First-principles data

In2Ga2N3As (#25) by HSE03 -> theoretical band gap 0.00 eV
PbSi3C3Sn (Pm), +2% biaxial strain in the (001) plane, other dimensions held by PBEsol -> density of states within about 0.2 eV of the Fermi level 0.281 states/eV per atom, energy relative to the unstrained cell 9.882 meV/atom, mean in-plane stress, positive in tension 4.727 GPa
ordered GaTe0.25S0.75 (#156), -1.5% biaxial strain in the (0001) plane by LDA (remark: doubtful: the gap is so narrow that the bands may be crossed or inverted) -> theoretical smallest direct gap 0.036 eV
CuSnF6 (#2), -4.5% uniaxial strain along [010] by HSE06 -> lattice constant a 5.177 Å, lattice constant b 5.130 Å, lattice constant c 5.435 Å, density 4.444 g/cm³, mean distance to the nearest neighbour 1.934 Å, shortest distance from Cu to its first shell of neighbours 1.930 Å
Hg2AlBiO6 (#146) by HSE06 -> volume 13.0 Å³ per atom
ordered CdAl0.5In1.5O4 (#166) by PBEsol -> bulk modulus 147 GPa
ordered Ba2Al0.5Ga0.5Te4 (#6) by PBEsol -> density of states within about 0.4 eV of the Fermi level 0.083 states/eV per atom, shear modulus (Hill average) 14.44 GPa, Young's modulus (Hill average) 37.04 GPa, highest zone-centre vibration of the computed cell 334.2 cm⁻¹, energy of mixing from Ba2AlTe4 and Ba2GaTe4 in the P21/m structure 0.020 meV/atom, Poisson's ratio (Hill average) 0.282
LaInC (#129) by HSE06 (remark: doubtful) -> density of states within about 0.2 eV of the Fermi level 0.488 states/eV per atom